Computed values

compound; symmetry; system; functional; remark; result
Al3 Nb1; I4/mmm; Ta_Al, the lowest of the inequivalent sites, rich limits set by the pure elements or spontaneous vacancies, ignoring other compounds; optB86b-vdW on r²SCAN geometries; not checked against measurements; "solution energy (Nb-rich, Ta from bulk Ta) 0.81 eV; solution energy (Al-rich, Ta from bulk Ta) 1.37 eV"
Ni2 Si1; Pnma; Cr_i; DFT (r2SCAN); "not checked against measurements; it pushes an atom of Ni off its site"; solution energy (against bulk Cr) 3.75 eV
Os; P6_3/mmc; F_i, most stable site, F next to 4 Os, F taken from HF with release of H2; r²SCAN+rVV10 on rescaled r²SCAN geometries; not checked against measurements; "solution energy (without zero-point energy) 7.74 eV; solution energy (with zero-point energy from r2SCAN) 7.73 eV"
Si2 Ti1; Cmcm; Hf_Ti, rich limits set by the pure elements or spontaneous vacancies, ignoring other compounds; PBEsol on r²SCAN geometries; not checked against measurements; "solution energy (Ti-rich, Hf from bulk Hf) 0.24 eV; solution energy (Si-rich, Hf from bulk Hf) -1.78 eV"
Al3 Ni2; P-3m1; Nb_Al, the lowest of the inequivalent sites; DFT (r2SCAN); not checked against measurements; solution energy (against bulk Nb and bulk Al) 1.69 eV
N1 W1; Pm-3m; La_W; PBEsol on r²SCAN geometries; not checked against measurements; solution energy (against bulk La and bulk W) 4.12 eV
Ru atom inserted into amorphous GeO2; -; charge -1, Fermi level at mid-gap, mean over cells' lowest sites; DD-PBE0 on r²SCAN geometries; "not checked against measurements; a learned potential made the glass"; solution energy (against a free Ru atom) -0.54 eV
OsAl; Pm-3m; Be on Al's site; DFT (r2SCAN); not checked against measurements; solution energy (against bulk Be and bulk Al) 1.27 eV